the monoclinic β polymorph of Ga2O3 (C2/m) with Ga-site Ta doping (site fraction 4.17%, dopant density 1.6×10²¹/cm³) (charge-neutral periodic doping, site bonded to 6 oxygen atoms, cell fixed to the undoped r2SCAN lattice, no spin-orbit interaction) was studied in LAK on r²SCAN geometries (remark: the same calculation in HSE06 missed its lab check), where its calculated dopant-induced band-gap change ΔE_g between host-derived band edges equals 0.056 eV.
An In atom (with a share of the trapped electrons; neighbours O at 2.10, 2.19, 2.22 and 2.34 Å; nearest metal In at 2.81 Å; 3.29 Å from the defect) at interstitial H (charge -1; as a hydroxyl; nearest metals In at 2.6 Å, In at 2.7 Å, In at 3.0 Å, In at 3.0 Å and In at 3.1 Å) in amorphous mixed oxide of indium, gallium and zinc in the atomic proportions 3:1:2 was studied in HSE06 on r²SCAN geometries (remark: such values missed their lab check, which had only other elements; a learned potential made the glass; the structure isn't a minimum in HSE06; it may ionize in a larger cell; metals trap two of the electrons, and in HSE06 such forms are almost never as stable as charge +1; includes a lasting rearrangement of the glass), where its ¹¹⁵In quadrupole coupling C_Q (eQV_zz/h) equals -252 MHz and its EFG tensor asymmetry equals 0.20.
Within r²SCAN+rVV10, a free-standing (-111) film of 5 cation layers cut from monoclinic (P21/c) Hf0.5Zr0.5O2 (Hf and Zr in alternate planes, with 3 NH3 taken up on each face per 44 Å² cell) (remark: not checked against measurements) is found to have a surface energy γ (mean of both faces, relative to the crystal and free NH3 at 0 K) of 0.3 J/m², an energy measured from the monoclinic (P21/c) bulk and a reservoir of free NH3 at 0 K of 77.6 meV per cation and a total-energy change on adsorption per NH3 added to the pristine slab (negative if stabilizing) of -1.048 eV.
Within r²SCAN with HSE06 band edges, a Br-on-O substitution in indium gallium zinc oxide in R3m (Wyckoff 3a site with 1 Ga + 3 Zn neighbours, mean distance 1.98 Å, chemical potentials set to the elemental phases) (remark: not converged with the cell's size; not checked against measurements) is found to have a defect formation energy with E_F halfway between the VBM and CBM of 1.90 eV and a q minimizing the formation energy E_f(q) at E_F = E_g/2 above the VBM of 1 e.
Si_Al at the 180° domain wall parallel to (10-10) in hexagonal wurtzite AlN (zigzag IDB*, defect charge +1 e, 1 defect/93 Å² of domain wall, wall constrained to stay flat while moving) was studied in LDA on r²SCAN+rVV10 geometries (remark: not checked against measurements), where its pristine-wall migration barrier for the same area of wall equals 2.976 eV.
octafluorocyclobutane adsorbed on bare Ge(100), with buckled dimers (p(2×2)) (coverage 0.78 per nm², intact) was studied in RPBE-D3//r²SCAN+rVV10 (remark: the same calculation in r2SCAN+rVV10 missed its lab check), where its ΔE_ads (negative means binding) equals -0.21 eV.
gaseous VOI3 was studied in PBE0-D3(BJ), where its dipole moment μ equals 1.04 D, its HOMO level equals -7.85 eV, its calculated HOMO–LUMO gap equals 3.63 eV, its E_ZPVE equals 16.0 kJ/mol, its standard molar entropy S°_m(298 K) equals 394 J/(mol K) and its ω of the strongest IR band (harmonic) equals 1142 cm^-1.
N-doped amorphous In-Zn-O (one N_O, In:Zn = 1:1) (n-type limit (E_F at the CBM), ½N2 and ½O2 reservoirs, O site with pre-defect bonds to In of 2.10, 2.14, 2.17 and 2.18 Å) was studied in DD-PBE0 (remark: a learned potential made the glass; not checked against measurements, and a related check on crystals missed; one site in one model), where its formation energy of the defect in the +1 charge state equals 5.29 eV and its formation energy of the defect in the -1 charge state equals 3.78 eV.
An O atom (bonded to 4 In; 2.87 Å from the defect) at an O vacancy (charge +2; the missing O was bonded to 2 In and 1 Ga; nearest metals Ga at 1.8 Å, In at 2.5 Å, In at 2.6 Å, In at 2.9 Å and In at 3.4 Å) in amorphous In-Ga oxide (In:Ga = 2:1) was studied in HSE06 on r²SCAN geometries (remark: such values missed their lab check; a learned potential made the glass; includes a lasting rearrangement of the glass), where its ¹⁷O NMR quadrupolar coupling parameter C_Q equals 3.37 MHz.
the reaction Ti(CH3CH(CH3)O)2* → Ti(CH3CH(CH3)O)(CH3C(CH3)O)* + H* on N/Ti-terminated TiN(100) was studied in r²SCAN+rVV10//rev-vdW-DF2 (remark: the same calculation in rev-vdW-DF2 missed its lab check; the barrier may be too low, as DFT didn't follow the whole path; the top lies below the separated reactants or products), where its activation energy from the adsorbed reactant equals 0.79 eV.
Within PBEsol on rescaled r²SCAN geometries (VASP), substitutional In on the Al site at the (111) intrinsic stacking fault in aluminum in Fm-3m (remark: not checked against measurements) is found to have an E_seg at the site nearest the fault plane, negative for binding of -0.052 eV.
Within rev-vdW-DF2//r²SCAN+rVV10, the reaction RuO4 → RuO3* + O* at a full inhibitor layer of 3-hexyne (bound by hexyne → C6H9* + ½ H2; 3.2 per nm²), less one molecule per cell, on pristine Ru(0001) (lateral cell area: 1.57 nm²) (remark: not checked against measurements; other bonds change too) is found to have an energy of the adsorbed products relative to the separated reactants of -4.42 eV.
A surface O atom (bonded to H and 2 Hf; 0.3 Å below the adsorbate-free surface's top heavy atom) beside the adsorbed product of the step O-H* + SiMe3(NMe2) → O-SiMe3* + HNMe2 on hydroxylated monoclinic HfO2(-111), with 2.3 terminal OH and 2.3 bridging OH per nm² (coverage 0.76 per nm²) was studied in PBEsol ΔSCF on r²SCAN+rVV10 geometries (remark: its lab check passed, but had no case like this; the product may have lower forms), where its BE(O 1s) relative to E_vac of the surface prior to adsorption (single-line experimental calibration) equals 536.32 eV and its ΔBE(O 1s) vs. the substrate peak equals 0.97 eV.
Within a collision-limit estimate on r²SCAN-D4//PBE0-D3(BJ), the gas-phase reaction [BeF2]2 → 2 BeF2 (remark: not checked against measurements) is found to have a log10 of an upper bound on the high-pressure rate constant in s⁻¹ at 200 °C of -0.4, a log10 of an upper bound on the high-pressure rate constant in s⁻¹ at 300 °C of 2.6 and a log10 of an upper bound on the high-pressure rate constant in s⁻¹ at 400 °C of 4.7.
Within ωB97M-V//PBE0-D3(BJ), the gas-phase reaction [ZnMe(NEt2)]2 → 2 ZnMe(NEt2) (remark: not checked against measurements) is found to have a 298 K dissociation enthalpy of 117.9 kJ/mol, a Gibbs free energy of reaction at 298 K and 1 bar of 61 kJ/mol, a Gibbs free energy of reaction at 500 K and 1 bar of 20 kJ/mol and a Gibbs free energy of reaction at 700 K and 1 bar of -20 kJ/mol.
Interstitial C in zinc-blende SiGe in F-43m (an ordered alloy, charge +1, spin 1/2, about C2v symmetry, nucleus: C with 2 Si at 1.84 Å and 1 Ge at 1.88 Å, part of the defect and with the most spin) was studied in r²SCAN on HSE06 geometries (remark: sensitive to the k-mesh; rough, as it's sensitive to the k-mesh; in a test radical the isotropic part was over 25% off the all-electron value), where its ¹³C isotropic hyperfine parameter a_iso equals 106 MHz and its ¹³C anisotropic hyperfine parameter b (A∥ = a + 2b) equals 50.5 MHz.
Within a collision-limit estimate on r²SCAN-D4//PBE0-D3(BJ), the gas-phase reaction In(acnac) → In + acnac (acnac: 4-methylamino-3-penten-2-onato) (remark: not checked against measurements; spin-orbit coupling is treated only roughly) is found to have a log10 of an upper bound on the high-pressure rate constant in s⁻¹ at 200 °C of -20.6, a log10 of an upper bound on the high-pressure rate constant in s⁻¹ at 300 °C of -14.1 and a log10 of an upper bound on the high-pressure rate constant in s⁻¹ at 400 °C of -9.5.
the gas-phase ion-pair formation e⁻ + SnF3 → SnF2⁺ + F⁻ + e⁻ was studied in PBE0-D3(BJ)//ωB97X-D3(BJ) (remark: not checked against measurements), where its 0 K thermochemical threshold energy equals 10.29 eV.
Ta(NH)Br3* → Ta(HBr)NBr2* on the N-terminated ε-TaN(10-11) surface was studied in RPBE//rev-vdW-DF2 (remark: only an estimate, as no saddle converged), where its activation energy from the adsorbed reactant equals 1.91 eV.
ZrCl4 adsorbed on non-crystalline SiO2 with 4.1 surface OH groups per square nanometer (lateral cell area: 1.45 nm²) was studied in HSE06-D3(BJ)//r²SCAN+rVV10 (remark: not checked against measurements; one patch of a glass that a learned potential made; the slab has a lower form), where its molecular adsorption energy (negative if bound) equals -1.36 eV.
SiCH2CHCH2 adsorbed on the Co/Si-terminated CoSi(100) surface was studied in rev-vdW-DF2, where its shortest C–Co bond length between adsorbate and surface equals 2.07 Å, its shortest Si–Co bond length between adsorbate and surface equals 2.30 Å, its shortest silicon-silicon bond from adsorbate to surface equals 2.49 Å, its maximum C–H bond distance in the adsorbate equals 1.10 Å, its longest C-C bond length in the adsorbate equals 1.50 Å and its length of the C–Si bond in the adsorbed state equals 1.95 Å.
Within r²SCAN+rVV10, scandium- and tungsten-doped TiO2 anatase (2 Sc and 1 W in place of titanium in 8 formula units) (lowest in energy of the configurations sampled, Cm structure relaxed to zero stress, undistorted anatase axes a ≤ b) (remark: this method missed its lab check; functionals disagree on whether it's polar; the cell is polar, so this may be a frozen ferroelectric's response) is found to have a soft-mode frequency along the a axis of 26 cm^-1, a frequency of the soft mode polarized along b of 52 cm^-1, a soft phonon frequency for polarization along c of 315 cm^-1, a fraction of the a-axis ionic permittivity due to the soft mode of 0.81, a Δε_soft/ε_ion along b of 0.34 and a soft-mode fraction of the ionic dielectric tensor component ε_ion,cc of 0.17.
Within r²SCAN with semicore states, an O atom (bonded to 3 In and 1 Ga at 1.87 to 2.36 Å) in amorphous In-Ga-Zn oxide (In:Ga:Zn = 2:1:1) (defect-free, quenched sample 7) (remark: such values missed their lab check; a learned potential made the glass) is found to have a ¹⁷O NMR quadrupolar coupling parameter C_Q of 3.75 MHz.
Within transition-state theory on r²SCAN+rVV10, the reaction H* + H* → H2(g) (recombinative desorption) at neighbouring atoms of two dimers in one row (Si-H and Si-H) on H-covered Si(001)-2×1, with one Sn atom as the first atom's partner in its dimer (2.36 nm² cell) (remark: this method missed its lab check on barriers) is found to have a decadic logarithm of the kinetic constant for passing over the barrier, k in s⁻¹, at 400 °C of -3.2, a decadic logarithm of the kinetic constant for passing over the barrier, k in s⁻¹, at 600 °C of 0.8, a decadic logarithm of the kinetic constant for passing over the barrier, k in s⁻¹, at 800 °C of 3.3 and a decadic logarithm of the kinetic constant for passing over the barrier, k in s⁻¹, at 1000 °C of 5.0.